First-principles data

clean (0001) surface of Ru, reaction MoCl4* → MoCl3* + Cl* (further dissociation; following MoCl5 → MoCl4* + Cl*; the grafted Mo is bonded to one Ru of the surface), 1.01 nm² supercell
functional: r2SCAN+rVV10
d(Mo–Cl) at the TS (bond cleaved): 2.95 Å
lower bound on the imaginary vibrational wavenumber of the transition state: 103 cm⁻¹

Mo(110) with 5.4 Cl per nm² on its terrace, etch step *MoOCl3 + *Cl → MoOCl4(g) (the Mo is an adatom, and takes Cl from the terrace), 1.12 nm² cell
functional: r2SCAN+rVV10
remark: the saddle may be that of another motion
r(Mo-Cl) at the TS, bond formed: 2.81 Å
length of the shortest of 3 scissile Mo-Cl bonds in the transition-state geometry: 2.43 Å
Mo–Cl separation at the saddle point (longest of 3 bonds broken in the reaction): 4.42 Å
lower bound on ν‡, the imaginary frequency at the saddle point: 22 cm⁻¹